Computed values

DFT (PBEsol) predicts that lithium lanthanum double tungstate in I-4 has a lattice parameter a of 5.294 angstrom, a lattice parameter c of 11.26 angstrom, a density of 6.748 g cm⁻³ and a ⟨d_NN⟩ of 1.905 angstrom.
DFT (PBE) predicts that FeMnGe2 in P2_1 (+1.6% axial strain in the [100] direction) has a lattice parameter a of 4.785 angstrom, a cell parameter along the b axis of 4.694 angstrom, a lattice parameter c of 4.697 angstrom, a density of 8.060 g cm⁻³, a ⟨d_NN⟩ of 2.393 angstrom and a shortest Mn–neighbor distance in the first coordination shell of 2.419 angstrom.
DFT (PBEsol) predicts that AlGa2InSe6 in R3 (-0.8% equibiaxial strain in (0001)) has a lattice parameter a of 6.508 angstrom, a lattice parameter c of 17.82 angstrom, a density of 5.756 g cm⁻³, a ⟨d_NN⟩ of 2.528 angstrom, a shortest Se–neighbor distance in the first coordination shell of 2.507 angstrom and a longest Se–X distance (X = first-shell neighbor) of 2.838 angstrom.
DFT (PBE) predicts that Co6CaAs4 in P-6m2 has a lattice parameter a of 6.836 angstrom and a lattice parameter c of 3.637 angstrom.
r2SCAN meta-GGA predicts that Ni2Co3Si10 in Immm has a lattice parameter a of 3.764 angstrom, a cell parameter along the b axis of 5.328 angstrom, a lattice parameter c of 18.86 angstrom, a density of 5.049 g cm⁻³, a ⟨d_NN⟩ of 2.282 angstrom and a shortest Ni–neighbor distance in the first coordination shell of 2.307 angstrom.
r2SCAN meta-GGA predicts that MgB2C2 in Pnnm has a lattice parameter a of 4.617 angstrom, a cell parameter along the b axis of 7.183 angstrom, a lattice parameter c of 2.766 angstrom, a density of 2.533 g cm⁻³ and a ⟨d_NN⟩ of 1.720 angstrom.
DFT (PBEsol) predicts that NbTaLiNaO6 in R3 has a lattice parameter a of 5.335 angstrom, a lattice parameter c of 13.76 angstrom, a density of 5.870 g cm⁻³ and a ⟨d_NN⟩ of 1.975 angstrom.
DFT (PBE) predicts that tetragonal LaC2 in I4/mmm (at 4 GPa) has a lattice parameter a of 3.886 angstrom, a lattice parameter c of 6.516 angstrom, a density of 5.500 g cm⁻³, a ⟨d_NN⟩ of 1.733 angstrom, a shortest C–neighbor distance in the first coordination shell of 1.295 angstrom and a longest C–X distance (X = first-shell neighbor) of 1.295 angstrom. Experiment gives LaC2 (CaC2 type, I4/mmm) at ambient pressure a density of 5290 kg/m³. Experiment gives LaC2 (body-centred tetragonal, I4/mmm) at ambient pressure a = 3.94, c = 6.572 Å.